First-principles data

Crystal  Case  Method  Energy difference ΔE with respect to the unstrained lattice [meV per atom]  Average in-plane stress (tensile positive) [N/m]
Ge2SSe  sheet, +4.8% biaxial strain in its plane  DFT (PBE)  23.31  1.727